First-principles data

- CaLaIr (space group Pnma): hybrid DFT (HSE06) density of states within about 0.4 eV of the Fermi energy 0.423 states/eV per atom
- lanthanum orthoantimonate (LaSbO4) (space group C2/c), Ba substitutional on La, 1 in 8: DFT-PBEsol total spin magnetic moment of the cell 1 Bohr magnetons, max. atomic spin moment ms 0.153 Bohr magnetons
- ordered Mg0.25Zn0.75S0.5Se0.5 (space group Pm): GW (G0W0 from r²SCAN) calculated VBM–CBM gap 3.30 eV
- AuInTe2 (space group Pccm), freestanding sheet, 4 layers: rVV10 cleaving energy 0.41 J/m^2
- ordered Cd0.5Hg0.5Se0.5Te0.5 (space group P2), Tl substitutional on Cd (next to 1 Se and 3 Te), 1 in 6: DFT (r2SCAN) a-axis lattice constant 7.731 Å, unit-cell parameter b 4.359 Å, cell parameter along the c axis 10.24 Å, average bond length at the dopant site (4 nearest neighbors) 3.152 Å, relative change in volume per atom 0.584 %
- ordered Cd0.5Zn0.5S (space group P-4m2): DFT-PBEsol calculated VBM–CBM gap 1.37 eV
- ordered Ba2Zn0.75Hg0.25O3 (space group P1): DFT (r2SCAN) mixing energy relative to Ba2ZnO3 and Ba2HgO3 in the C2/c structure 5.554 meV atom⁻¹
- akermanite dicalcium magnesium disilicate, Au substitutional on Mg, 1 in 4: DFT (r2SCAN) total spin magnetic moment of the cell 1 Bohr magnetons, max. atomic spin moment ms 0.345 Bohr magnetons
- CuPbF6 (space group R-3): MS-PBEl density of states within about 0.2 eV of the Fermi energy 0.329 states/eV per atom, electron spin polarization in an energy window around EF -98.32 %, max. atomic spin moment ms 0.854 Bohr magnetons
- LiCo6Ge6 (space group P-31m): hybrid DFT (HSE06) density of states within about 0.4 eV of the Fermi energy 0.249 states/eV per atom
- Li2SO4 (space group Cmcm), neutral S vacancy, 42-atom cell, from the pure elements: MACE-MPA-0 (machine-learned potential) ΔEf 8.70 eV
- ScTaCr4 (space group F-43m), Mo substitutional on Ta, 25% Mo: DFT (r2SCAN) a-axis lattice constant 6.942 Å, average bond length at the dopant site (16 nearest neighbors) 2.902 Å, relative change in volume per atom -0.736 %